First-principles data

Within HSE06 on r²SCAN geometries, an O atom (bonded to 1 In, 2 Ga and 1 Zn; 2.13 Å from the defect) at interstitial H (charge -1; as H on metal; nearest metals In at 1.7 Å, In at 2.0 Å, Ga at 2.6 Å, Ga at 2.7 Å and Ga at 3.5 Å) in a-InGaZnO (In:Ga:Zn = 3:2:1) (remark: such values missed their lab check; a learned potential made the glass; usually not the lowest form at this charge) is found to have a NQCC C_Q for ¹⁷O of -3.59 MHz.
Within HSE06 on r²SCAN geometries, an O atom (bonded to 2 In and 1 Zn; 3.73 Å from the defect) at an O vacancy (charge 0; the missing O was bonded to 2 In and 1 Zn; nearest metals Zn at 1.7 Å, In at 1.8 Å, In at 2.3 Å, Ga at 3.2 Å and Ga at 3.2 Å) in amorphous InGaZnO4 (cooled at 270 K/ps) (remark: such values missed their lab check; a learned potential made the glass) is found to have a NQCC C_Q for ¹⁷O of 3.82 MHz.
An O atom (bonded to 3 In and 1 Ga; 3.22 Å from the defect) at interstitial H (charge -1; as a hydroxyl; nearest metals Ga at 2.5 Å, Zn at 2.7 Å, In at 2.7 Å, Zn at 3.1 Å and In at 3.2 Å) in a-InGaZnO (In:Ga:Zn = 4:1:1) was studied in HSE06 on r²SCAN geometries (remark: such values missed their lab check; a learned potential made the glass; it may ionize in a larger cell; metals trap two of the electrons, and in HSE06 such forms are almost never as stable as charge +1), where its NQCC C_Q for ¹⁷O equals -2.68 MHz.
Within LAK on r²SCAN geometries, an O atom (bonded to 1 In and 2 Ga; to 2 In and 2 Ga without the defect; 2.79 Å from the defect) at an O vacancy holding two H (charge 0; as two H on metals; the missing O was bonded to 1 In, 1 Ga and 2 Zn; nearest metals Zn at 2.0 Å, Zn at 2.0 Å, Ga at 2.5 Å, In at 2.8 Å and Zn at 3.1 Å) in a-InGaZnO (In:Ga:Zn = 2:1:2) (remark: such values missed their lab check; a learned potential made the glass; includes a lasting rearrangement of the glass) is found to have a NQCC C_Q for ¹⁷O of 4.64 MHz.